According to r²SCAN+rVV10, the bismuth antimonide Bi₃Sb (Pmm2) has an electrons per atom (filled shells, Sb 5p) of 3.3 and a band centre from the Fermi level (filled shells, Sb 5p) of -2.61 eV.

According to r²SCAN shifted to the HSE06 gap, the strontium copper nitride SrCuN (C2/c) has a refractive index at 589 nm (at 43° from c) of 3.01, a refractive index at 589 nm (at 29° from a) of 3.34 and a refractive index at 589 nm (along b) of 3.29.

According to r²SCAN+rVV10, the barium calcium telluride BaCaTe₂ (R3m) has a hole mass (in the ab plane) of 1.1 m_e and a hole mass (along c) of 0.19 m_e.

According to DFT (r2SCAN), MoPt2-type VPt₂ has an interband ε2 (3 eV) of 26 and an interband ε2 (5 eV) of 7.1.